crystal  symmetry  system  method  remark  result
Sr2SeBr2  R-3m  -  LDA (VWN)  -  direction-averaged hole mass m_h (harmonic mean) 0.882 m_0
Cu3Au-type Cu3Pt  -  Cr_Cu, 1 in 24  r²SCAN  -  substitution energy E_sub 0.1 eV
(10-11) Sn4Cu2Ag surface  R-3m, no. 166  7.4 Å film  r²SCAN  -  mean nearest-neighbour (NN) spacing 2.651 Å; z_max − z_min of the slab's atomic positions 5.783 Å; shortest interatomic distance 2.587 Å
Mo2NbTaC2  P3m1, no. 156  neutral V_C (next to 3 Mo and 3 Ta), 24-atom cell, from the pure elements  BLYP  doubtful: it includes the strain energy of another functional's geometry  formation enthalpy 2.1 eV
Hf2Sr3O7  Ccce, no. 68  S_O (site 2 of 3), 1 in 14  HSE06  doubtful: it includes the strain energy of another functional's geometry  substitution energy E_sub 2.3 eV
WIr2Co  Ama2  -  PBEsol  -  lattice parameter a 4.292 Å; unit-cell parameter b 9.319 Å; c-axis lattice parameter 5.362 Å; mass density 19.43 g/cm3; mean nearest-neighbour (NN) spacing 2.606 Å; mean nearest-neighbour (NN) distance of iridium for a coordination number of 12 2.671 Å
In3Al2NP4  Cm  neutral P vacancy (next to 2 Al and 2 In), 30-atom cell, from the pure elements  PET-OMat-S (machine-learned potential)  -  formation enthalpy 2.4 eV
C15 NbCr2  Fd-3m  -  PBEsol  -  density of states within about 0.4 eV of the Fermi energy 1.127 states/eV per atom